Crystal  Symmetry  Method  Result
Y2SrSi3O10  #11  r2SCAN  energy above hull (E_hull) 9 meV/atom; cohesive energy 6.71 eV per atom; mass density 4.01 g cm⁻³
Cu2MoS4  P-42m  r2SCAN+rVV10  E_f -0.52 eV per atom